When the wet-etch reaction in which aqueous OH⁻ breaks the Si-Si bond of silicon modeled as a SiF3-SiH2F cluster (extra explicit waters: 3, etchant: 1 M, mechanism: associative) is calculated with ωB97M-V/SMD//B3LYP-D4 (remark: this method missed its lab check), the relative free energy ΔG of the adduct IM1 at 25 °C (separated reactants taken as zero) is -88.4 kJ/mol, the Gibbs free energy of TS2 (Si–Si bond cleavage) relative to the separated reactants at 25 °C is -11.9 kJ/mol, the G(INT2) − G(separated reactants) at 25 °C (bond broken, new group on the center) is -27.3 kJ/mol, the ΔG‡ of TS3 (step with 2 H transfers) with respect to the separated reactants at 25 °C is -22.7 kJ/mol and the product-complex free energy at 25 °C, referenced to the free reactants is -206.4 kJ/mol.
We ran ωB97M-V/C-PCM//B3LYP-D4 on the aqueous cleavage of the Ge-O bond of Ge(GeH3)3-OH (a cluster model of germanium) by HF2⁻ (extra explicit waters: 3, etchant: 1 M, mechanism: associative) (remark: this method missed its lab check) and found that its relative free energy ΔG of the adduct IM1 at 25 °C (separated reactants taken as zero) is 37.7 kJ/mol and its G(INT2, adduct) − G(separated reactants) at 25 °C is 25.3 kJ/mol.
When the aqueous Si-H bond oxidation of SiF3-H by H2O2 (with NH3) (3 additional explicit water molecules, 1 M preassociated etchant, stepwise oxidation) is calculated with ωB97M-V/SMD//B3LYP-D4 (remark: this method missed its lab check), the relative free energy ΔG of the adduct IM1 at 25 °C (separated reactants taken as zero) is -20.6 kJ/mol, the ΔG(separated reactants → transition state 2) for forming the Si–O bond at 25 °C is -9.6 kJ/mol, the G(INT2, adduct) − G(separated reactants) at 25 °C is -11.3 kJ/mol and the product-complex free energy at 25 °C, referenced to the free reactants is -485.4 kJ/mol.
We ran ωB97M-V/C-PCM//B3LYP-D4 on the aqueous cleavage of the Si-O bond of Si(OPO(OH)2)(OSiH3)2-OSiH3 (a cluster model of SiO2) by HF2⁻ (extra explicit waters: 3, etchant: 1 M, mechanism: associative) (remark: this method missed its lab check) and found that its relative free energy ΔG of the adduct IM1 at 25 °C (separated reactants taken as zero) is -9.1 kJ/mol.
When the aqueous cleavage of the Si-Si bond of SiF3-SiH2CH3 (a cluster model of carbon-doped silicon) by F⁻ (3 further explicit waters, etchant at 1 mol/L, associative path) is calculated with r2SCAN-D4/SMD//B3LYP-D4 (remark: this method missed its lab check), the relative free energy ΔG of the adduct IM1 at 25 °C (separated reactants taken as zero) is -17.1 kJ/mol, the ΔG(separated reactants → transition state 2) for forming the Si–O bond at 25 °C is 6.9 kJ/mol, the G(INT2, adduct) − G(separated reactants) at 25 °C is 2.5 kJ/mol, the Gibbs energy of the third transition state relative to the separated reactants (Si-Si breaks and H transfer, 25 °C) is 67.8 kJ/mol and the product-complex free energy at 25 °C, referenced to the free reactants is -132.0 kJ/mol.
We ran ωB97M-V/SMD//B3LYP-D4 on the aqueous cleavage of the Si-As bond of SiF3-AsH2 (a cluster model of arsenic-doped silicon) by F⁻ (extra explicit waters: 3, etchant: 1 M, mechanism: associative) (remark: this method missed its lab check) and found that its relative free energy ΔG of the adduct IM1 at 25 °C (separated reactants taken as zero) is -19.3 kJ/mol, its ΔG(separated reactants → transition state 2) for forming the Si–O bond at 25 °C is 1.0 kJ/mol, its G(INT2, adduct) − G(separated reactants) at 25 °C is -7.3 kJ/mol, its Gibbs free energy of the third transition state (Si–As cleavage with 2 H transfers) relative to the separated reactants at 25 °C is 28.6 kJ/mol and its product-complex free energy at 25 °C, referenced to the free reactants is -101.9 kJ/mol.
When Sn-O bond cleavage of the Sn(OH)3-OZn(OH)(H2O)2 cluster for an oxide of In, Ga, Zn or Sn such as IGZO or ITO, by H3PO4 in aqueous solution (with 3 extra explicit water molecules and 1 M etchant, route where the new group first attaches to the metal) is calculated with PBE0-D3(BJ)/SMD//B3LYP-D4 (remark: this method missed its lab check; includes the metal's uptake of water; the metal may hold too few waters; forms with a further bridge, which can be much lower, were left out), the relative free energy ΔG of IM1 at 25 °C (bond still intact, new ligand other than water at the metal centre, separated reactants taken as zero) is -151.2 kJ/mol, the ΔG‡ for Sn-O bond cleavage via TS3 measured from the separated reactants at 25 °C is -104.8 kJ/mol and the product-complex free energy at 25 °C, referenced to the free reactants is -127.3 kJ/mol.